Computed values

Formula & Space group & Theory & Result \\
\hline
CaCoIn4 & Pmma & r2SCAN meta-GGA & partial DOS of Ca 3d states at EF per eV and Ca atom 0.19; partial DOS of Co 3d states at EF per eV and Co atom 0.53; partial DOS of In 5s states at EF per eV and In atom 0.025; partial DOS of In 5p states at EF per eV and In atom 0.17 \\
LaRu2PdGa4 & R-3m & r2SCAN meta-GGA & ħω_p (intraband, unscreened) 4.22 eV; minimum unscreened ħω_p over polarizations 2.42 eV; energy of the lowest-lying plasmon 14.72 eV; LSPR quality factor −ε′/ε″ (λ = 633 nm) 0.11; opaque-surface solar absorptance α_sol 43 %; VLT (10 nm film) 31 % \\
Al4PdSc5 & P4/mmm, #123 & r2SCAN meta-GGA & imaginary part of the interband dielectric function at 3 eV 12; imaginary part of the interband dielectric function at 5 eV 7.9 \\
Np3O10U2 & P-1, #2 & r2SCAN+U & depth of the other spin channel's band edge below the valence band maximum 2.48 eV; onset of opposite-spin states above the bottom of the conduction band 0.90 eV \\
CaFeLaO6W & P1, #1 & r2SCAN+U & bulk modulus B0 152 GPa \\
HfTi2PdN & P4/mmm & r2SCAN meta-GGA & imaginary part of the interband dielectric function at 3 eV 10; imaginary part of the interband dielectric function at 5 eV 9.4 \\
AgAuIn4 & P4/mmm & r2SCAN meta-GGA & ħω_p (intraband, unscreened) 7.50 eV; minimum unscreened ħω_p over polarizations 7.42 eV; energy of the lowest-lying plasmon 9.93 eV; LSPR quality factor −ε′/ε″ (λ = 633 nm) 0.66; opaque-surface solar absorptance α_sol 21 %; VLT (10 nm film) 13 % \\
BaAg2GeSe2S2 & C2 & r2SCAN+rVV10 & energy separation between the two highest valence bands 1.51 eV \\
Au4BaSb2Sn & P4/mmm, #123 & r2SCAN+rVV10 & magnitude of CQ(Sb) 255 MHz; highest NQR transition frequency for Sb 76.6 MHz \\
CaCuSeTe2Y & Cmcm, #63 & r2SCAN+rVV10 & elastic constant C11 103 GPa; elastic constant C12 34.6 GPa; elastic constant C13 25.1 GPa; elastic constant C22 87.9 GPa; elastic constant C23 33.8 GPa; elastic constant C33 93.8 GPa \\
BaCd2O7Ti2 & Imm2, #44 & r2SCAN meta-GGA & E above hull 64 meV/atom; E_coh per atom 5.41 eV per atom; ρ_calc 5.53 g/cm3 \\
LaPd4Sb2 & P4_2/mnm, #136 & r2SCAN meta-GGA & NN Pd–Sb separation 2.69 Å; NN La–Sb separation 3.20 Å \\